baddeleyite-type hafnia, Au interstitial, charge 0, spin 1/2, about C1 symmetry, nucleus: O with 3 Hf at 2.15 to 2.31 Å and 1 Au at 2.17 Å, 2.17 Å from the atom with the most spin by HSE06 (remark: this charge is never the stable one) -> principal ¹⁷O hyperfine value (smallest in size) -12.6 MHz, principal ¹⁷O hyperfine value (middle in size) -13.1 MHz, principal ¹⁷O hyperfine value (largest in size) -50.0 MHz, core-polarization part of the isotropic ¹⁷O hyperfine coupling 10.1 MHz
α-quartz SiO2 in P3221, B on Si's site next to F on O's site, charge -1, spin 1/2, about C1 symmetry, nucleus: O with 2 Si at 1.60 to 1.65 Å, 1.65 Å from the atom with the most spin, the higher in isotropic coupling's size of 2 such by HSE06 (remark: this charge is never the stable one) -> principal ¹⁷O hyperfine value (smallest in size) -55.5 MHz, principal ¹⁷O hyperfine value (middle in size) -55.7 MHz, principal ¹⁷O hyperfine value (largest in size) -72.0 MHz, core-polarization part of the isotropic ¹⁷O hyperfine coupling 3.07 MHz
θ-Al2O3 in C2/m, interstitial H, charge 0, spin 1/2, about Cs symmetry, nucleus: O with 3 Al at 1.77 to 1.87 Å, 2.21 Å from the atom with the most spin, mean of 2 alike by HSE06 (remark: this charge is never the stable one) -> principal ¹⁷O hyperfine value (smallest in size) -31.2 MHz, principal ¹⁷O hyperfine value (middle in size) -31.3 MHz, principal ¹⁷O hyperfine value (largest in size) -53.2 MHz, core-polarization part of the isotropic ¹⁷O hyperfine coupling 5.21 MHz